DFT results

## AlGaScN₃ [P6₃mc]
DFT (r2SCAN) results
remark: doubtful
electron effective mass: 0.28 mₑ

## MgCa₄Te₅ [R3̄m]
GAM results
electron effective mass: 0.44 mₑ